First-principles data

formula; symmetry; system; method; remark; result
PbCdSe2; P4/mmm; -; GGA-PBEsol; -; "elastic stiffness constant C13 25.80 GPa; elastic stiffness constant C33 128.9 GPa; elastic stiffness constant C44 17.86 GPa; Poisson's ratio (Hill) 0.303; polycrystalline longitudinal elastic wave velocity vl 3.499 km/s; speed of sound (shear waves, polycrystal) 1.861 km/s"
Fe2CoPt3Ni2; Pmm2; -; MACE-MPA-0 (machine-learned potential); -; "isotropic shear modulus μ (Hill approximation) 100.5 GPa; Hill-averaged Young's modulus 261.7 GPa"
GeSb2Se2Te2; -; sheet, +2.4% biaxial strain in its plane; CHGNet 0.3.0 (machine-learned potential); -; "E(ε) − E(0) 3.136 meV/atom; mean in-plane 2D stress (positive = tensile) 0.937 N/m"
Mn2FeCo; P4/mmm; -2% uniaxial strain along [001]; SCAN; doubtful: it includes the strain energy of another functional's geometry; E(ε) − E(0) 5.371 meV/atom